Simulation summary

orthorhombic ZnSc6S4 (space group Cmcm, orthorhombic)
functional: HSE06 hybrid DFT
computed band gap: 0.0 eV

monoclinic Ca2LaTaO6 (space group Pc, monoclinic)
functional: HSE06 hybrid DFT
computed band gap: 5.8 eV

orthorhombic LiSr2TaN3F (space group Pbca, orthorhombic)
functional: HSE06 hybrid DFT
computed band gap: 4.1 eV

PaNbO5 (space group P2221)
functional: HSE06 hybrid DFT
computed band gap: 4.0 eV

KAg2(CO3)2 (space group P-1)
functional: r2SCAN meta-GGA
computed band gap: 0.0 eV

orthorhombic MnFe(PO4)2 (space group Pmn2_1, orthorhombic)
functional: HSE06 hybrid DFT
computed band gap: 3.0 eV

LaAl12O19 (space group P63mc)
functional: HSE06 hybrid DFT
computed band gap: 0.0 eV

AgRhS2 (space group P3m1)
functional: r2SCAN meta-GGA
computed band gap: 0.8 eV